Simulation summary

Ti–O bond scission in Ti(OH)3-OTi(OH)3, a molecular model of TiO2, via acidic hydrolysis with H3O⁺ in water, hydrolysis in 1 M etchant with 2 extra explicit solvent waters by r²SCAN-D4/SMD//B3LYP-D4 (remark: this method missed its lab check; the metal has fewer neighbors than in many solids, so may react far more easily than its film; the metal may hold too few waters; ωB97M-V's barriers on metals are below measured ones; forms with a further bridge, which can be much lower, were left out) → Gibbs free energy barrier at 25 °C (largest rise from the reactants or any preceding minimum) 35.4 kJ mol⁻¹, log₁₀(k_TST/s⁻¹) per bond (25 °C, [etchant] = 1 M) 6.6
clean m-ZrO2(-111), surface O atom (bonded to 2 Zr, and to Si of the adsorbate; 0.1 Å above the adsorbate-free surface's top heavy atom) beside reacted SiBr4 (split into Br3Si (on O and Zr) and Br (on Zr)), areal coverage of 0.75 per square nanometer by r²SCAN ΔSCF on r²SCAN+rVV10 geometries (remark: its lab check passed, but had no case like this; other products may be lower) → O 1s binding energy (referenced to the vacuum level of the adsorbate-free surface, calibrated to one measured line) 536.67 eV, O 1s binding energy shift relative to the substrate peak 1.52 eV, O 1s core-level shift excluding final-state screening, relative to the same line of the substrate 0.78 eV, final-state contribution to the O 1s core-level shift relative to the substrate peak 0.74 eV
ordered Mg0.25Zn0.75Se [P-43m, No. 215], point defect Ni_Mg, ordered structure, atoms exchanged with the bulk elements by HSE06 hybrid DFT (remark: a hybrid suits this metal reservoir poorly; not checked against measurements) → formation energy for EF in the middle of the band gap 1.80 eV, energetically most favorable charge state, Fermi level halfway between VBM and CBM 0.00 e, formation energy E_f of the defect with charge 0 for a Fermi level at the top of the valence band 1.80 eV, formation energy E_f of the defect with charge -1 for a Fermi level at the top of the valence band 3.81 eV
anatase TiO2/GeO2 (100) superlattice, 2 and 1 cation planes in turn, stress-free, space group Imma, the ideal anatase cell's axes by PBEsol on r²SCAN+rVV10 geometries (remark: not checked against measurements) → mean Born effective charge Z*aa of Ti 5.72 e, mean titanium dynamical effective charge along the b axis 6.30 e, mean Ti Born charge Z* parallel to the c axis 5.32 e, mean Born effective charge Z*aa of Ge 5.19 e, mean germanium dynamical effective charge along the b axis 4.32 e, mean Ge Born charge Z* parallel to the c axis 4.30 e
Ru [P63/mmc, No. 194], cleavage fracture on a (0001) plane decorated with Ta_Ru substitutional defects, tantalum sheet concentration 7.9/nm², equivalent to 1 in every 2 primitive planar cells, neutral supercell, split at an interlayer distance of 2.13 Å by r2SCAN meta-GGA → rigid decohesion energy at an opening of 2.2 Å 5.281 J/m², ideal work of separation (rigid, fully separated) 5.800 J/m²
6-cation-layer unsupported (101) slab of anatase TiO2 (space group I41/amd), 2×1 cell, bare faces, 2 aluminum in place of titanium and 1 oxygen vacancy per 39 Å² cell, dopants in the first cation layer from the surface by r²SCAN+rVV10 (remark: not checked against measurements) → mean effective coordination number (ECoN) of Al 4.4, average bond length around aluminum 1.829 Å, average Bader charge of Al 2.49 e, minimum distance between aluminum atoms 2.71 Å, distance from the O vacancy to the nearest Al atom 2.20 Å, average bond vector change in regions remote from the dopants 0.01 Å
4H-SiC, O_C–V_C complex, hexagonal and quasi-cubic C sites, net spin 0 μB at charge 0 and 1 μB at charge -1, metastable configuration at charge 0 by HSE06 hybrid DFT (remark: such values missed their lab check) → spectral width of the emission at T = 0 K (h⁺ capture, initial q = -1) 0.37 eV
HfO2:(Si,Sn) in the polar Pca2₁ phase, on 6.25% and 6.25% of cation sites respectively, σ = 0, Hf28Si2Sn2O64 SQS (one configuration), monodomain, direction 1 = longest axis, direction 3 = +P defined from the fluorite structure by r²SCAN+rVV10 (remark: not checked against measurements; the polar phase is strongly distorted) → C11 240 GPa, C22 397 GPa, C33 368 GPa, C23 144 GPa, C13 56 GPa, C12 121 GPa
otherwise H-terminated Ge(001)-(2×1), reaction Si3H8(g) → Si2H5* + SiH3* (dissociative adsorption; Si2H5 goes to the Ge atom and SiH3 to the Sn atom) at the two atoms of one dimer (bare Ge and bare Sn), surface cell area 2.56 nm² by r²SCAN+rVV10 (remark: one fragment hasn't reached its own site; other bonds change too) → change in zero-point energy from the separated reactants to the product 0.05 eV
the aqueous reaction H3PO4 + Se(GeH3)(GeH2OH) → P(O)(OH)2(OGeH2OH) + SeH(GeH3), undissociated molecules at 1 mol/L in pure water, no explicit solvent by DLPNO-CCSD(T)/CBS//B3LYP-D4 plus ωB97M-V/SMD solvation (remark: checked against only a few measurements) → ΔrG(25 °C) 12.7 kJ mol⁻¹
baddeleyite-type HfO2, F_O–Sc_Hf complex, charge +1, spin 1/2, on the O site with 3 Hf at a mean 2.08 Å, about C1 symmetry, nucleus: Hf with 7 O at 2.04 to 2.23 Å, 2.17 Å from the atom with the most spin by PBEsol on HSE06 geometries → net unpaired spin inside the atomic Voronoi polyhedron -0.011 electrons
non-crystalline Si2N2O, reaction Si-O + H2S → Si-SH + H-O of one molecule with one Si-O bond, local geometry of one site picked for low-energy transition and final states: 1.63 Å bond from the attacked Si (3 O and 1 N ligands) to the leaving O (bound to 2 Si, 120° apart) by transition-state theory on r²SCAN+rVV10 (remark: not checked against measurements; a learned potential made the glass; the attacked bond doesn't fully break; no tunnelling or back reaction) → common logarithm of the preexponential factor A in s⁻¹ (T = 25 °C, zero-point contribution included) 13.9, base-10 logarithm of the unimolecular rate constant in s⁻¹ for reaction of the pre-reactive complex at 400 °C 8.9, log₁₀ of the pseudo-first-order rate constant per bond in s⁻¹, in equilibrium with gas at 1 bar and 400 °C -0.3, common logarithm of the preexponential factor A in s⁻¹ (T = 400 °C, zero-point contribution included) 13.2, base-10 logarithm of the unimolecular rate constant in s⁻¹ for reaction of the pre-reactive complex at 900 °C 10.5, log₁₀ of the pseudo-first-order rate constant per bond in s⁻¹, in equilibrium with gas at 1 bar and 900 °C 2.0
Ni [Fm-3m, No. 225], loosely packed step along the [11-2] direction on the (111) facet, obtained from the unreconstructed stepped (354) surface with single-layer steps and 9.8 Å terraces by r²SCAN+rVV10 on rescaled PBEsol geometries (remark: this method missed its lab check) → step energy per repeat unit along the edge 885 meV, step line energy 208.3 meV/Å
bulk BP (F-43m) in which 1.56% of the phosphorus sites are occupied by carbon (impurity density 6.7×10²⁰ cm⁻³), periodic neutral impurities, r2SCAN lattice of the undoped host, spin-orbit coupling neglected by r2SCAN meta-GGA (remark: the same calculation in HSE06 missed its lab check) → calculated change in Eg on adding as many holes to the undoped host in jellium 0.010 eV, optical mass of the pristine host at the same hole density with compensating jellium 0.395 m_e, unscreened ħω_p (undoped host, same hole concentration in jellium) 1.53 eV
BaTiO3–BaSnO3 perovskite superlattice with (110) orientation, 2 and 2 cation planes in turn, stress-free, space group Pma2 by DFT (PBEsol) (remark: not checked against measurements) → lowest Γ-point optical phonon frequency (40-atom cell, no LO-TO splitting) 76 cm⁻¹, ω_max(Γ) (optical modes, 40-atom cell, no LO-TO splitting) 761 cm⁻¹
amorphous ternary oxide containing gallium and zinc in a mole ratio of 1 to 1, O atom (neighbours Ga at 1.83 Å (which has 4 O), Zn at 1.97 Å (4 O), Zn at 2.03 Å (5 O)), 1 eV broadening applied, energies calibrated with the experimental ZnO peak, for defect-free quenched realization 8 after reorganising to a lower-energy structure by r²SCAN with a full core hole (remark: such values missed their lab check; a learned potential made the glass) → O K-edge XANES onset energy at σ = 0.25 Mb 531.66 eV, centre of gravity of the oxygen K-edge X-ray absorption spectrum over 528–548 eV 538.43 eV, O K-edge XANES peak energy (peak 1 of 4) 533.7 eV, energy of the 2nd of 4 maxima in the oxygen K-edge X-ray absorption spectrum 536.0 eV, energy of the 3rd of 4 peaks in the O K-edge XAS spectrum 538.6 eV, energy of the 4th of 4 peaks in the oxygen K-edge X-ray absorption spectrum 541.0 eV
α-quartz GeO2 [P3121], Al on Ge's site next to P on Ge's site, in its lowest form at each charge by r2SCAN meta-GGA (remark: the supercell may bias an open shell's anisotropy; not checked against measurements) → change in formation energy per unit tensile biaxial strain in the (001) plane for charge state +1 with the Fermi level at the valence band maximum 20 meV/%, dE_f/dε for uniaxial stress ∥ [100] (ε > 0 in tension, q = +1, EF = E_VBM, min. over orientations) -5 meV/%, max. dE_f/dε over orientations (uniaxial stress ∥ [100], tensile ε > 0, q = +1, EF = E_VBM) 19 meV/%
Ga on As's site near the interface of Al2O3 on As-terminated GaAs(001), 1.5 Å into the GaAs from interface 2, the lower As-terminated (001) face of GaAs against Al2O3, at a site bonded to 1 Al + 1 As + 2 Ga, Fermi level at the VBM of GaAs, against α-Ga and grey As by HSE06 hybrid DFT (remark: one site in one model; includes a wider rearrangement of the stack; not converged with the cell's size; a hybrid's energy for a metal is a doubtful reference; not checked against measurements) → ΔEf, charge state +2 0.46 eV, ΔEf, charge state +1 0.81 eV
fluorinated m-ZrO2(-111), F areal density 18.0 × 10¹⁴ cm⁻², reaction Zr* + 4 F* + 2 Hdmae(g) → Zr vacancy + ZrF2(dmae)2(g) + 2 HF(g) (dmae = 2-dimethylaminoethoxide) at a top Zr atom (originally bonded to 6 F; already out on the surface, 6.4 Å from its lattice site), rebuilt surface, 1.33 nm² simulation cell by HSE06-D3(BJ)//r²SCAN+rVV10 (remark: r2SCAN+rVV10 missed its lab check on which materials etch; the surface has many rebuilt forms, and lower ones may exist; the surface is metastable, as it has a lower form) → overall reaction energy, normalised to the number of atoms removed 2.25 eV
diamond-cubic Ge [Fd-3m, No. 227], Bi_Ge–V_Ge complex, at the measured lattice, charge -2, spin 1/2, about Cs symmetry, nucleus: Ge with 3 Ge at 2.47 to 2.52 Å, with the most spin, mean of 2 alike by r²SCAN on HSE06 geometries (remark: probably depends on the cell's size; sensitive to the k-mesh) → net unpaired spin inside the atomic Voronoi polyhedron 0.145 electrons
MgO [Fm-3m], N on O's site next to a vacancy of Mg, charge +1, spin 1, about Cs symmetry, nucleus: Mg with 5 O at 1.94 to 2.16 Å and 1 N at 2.17 Å, 2.17 Å from the atom with the most spin by PBEsol on HSE06 geometries (remark: the isotropic part lacks core polarization) → ²⁵Mg isotropic hyperfine coupling constant 0.20 MHz, ²⁵Mg axial hyperfine parameter b (A∥ = a + 2b) -0.48 MHz
RhSi [Pnma, No. 62], Fe in solid solution, rich limits from the elemental reference phases or the onset of spontaneous vacancy formation, neglecting secondary compound phases by optB86b-vdW on r²SCAN geometries (remark: not checked against measurements) → Rh-rich equilibrium activation enthalpy of interstitial diffusion, with its most stable site as the zero of energy 2.42 eV, Si-rich equilibrium activation enthalpy of interstitial diffusion, with its most stable site as the zero of energy 3.99 eV
cleavage by aqueous H3PO4 of the Si-O bond of the SiF2-O unit in cyclic SiF2O(SiH2O) (a model cluster for strained SiO2), 3 extra explicit H2O, [etchant] = 1 M, associative pathway by r²SCAN-D4/SMD//B3LYP-D4 (remark: this method missed its lab check; in ωB97M-V/SMD it lies below a neighboring minimum, so is no barrier from that side) → ΔG‡ of TS4 (H transfer) measured from the separated reactants at 25 °C -29.0 kJ mol⁻¹
amorphous InGaZnO_x (In/Ga/Zn molar ratio 1/3/6), O atom (bonded to 1 In and 3 Zn at 1.94 to 2.36 Å), quenched, defect-free, sample ID 8 by LAK on r²SCAN geometries (remark: such values missed their lab check; a learned potential made the glass) → oxygen-17 quadrupolar coupling C_Q -2.56 MHz